Formula & Space group & System & Functional & Remark & Result \\
\hline
LuRu5 & P6/mmm & - & GGA-PBE & - & density of electronic states g(E) within roughly 0.2 eV on either side of the Fermi level 1.786 states/eV per atom; spin polarization near the Fermi level 0.29 %; highest spin magnetic moment among all atomic sites 0.354 μ_B \\
Ge$_2$NbSi$_2$Ti$_3$ & #25 & +1.6% (001) biaxial strain, out-of-plane dimension fixed & GGA-PBEsol & - & density of electronic states g(E) within roughly 0.2 eV on either side of the Fermi level 0.519 states/eV per atom; strain-induced change in total energy 8.495 meV atom⁻¹; average in-plane stress (tensile positive) 5.585 GPa \\
AlSb (aluminum antimonide) & #63 & ε_[010] = +1.5%, uniaxial & GGA-PBE & - & density of electronic states g(E) within roughly 0.2 eV on either side of the Fermi level 0.415 states/eV per atom; strain-induced change in total energy 0.338 meV atom⁻¹; uniaxial tensile stress (negative in compression) 0.300 GPa \\
CuNi & #187 & - & LDA & doubtful & density of electronic states g(E) within roughly 0.2 eV on either side of the Fermi level 0.772 states/eV per atom \\